Computed values

compound; symmetry; system; functional; Na–Se nearest-neighbour bond length for charge 0 [Å]; off-center displacement of Na (charge state 0) [Å]
2H-tungsten diselenide; P63/mmc, no. 194; Na_W defect; r2SCAN+rVV10; 2.65; 0.05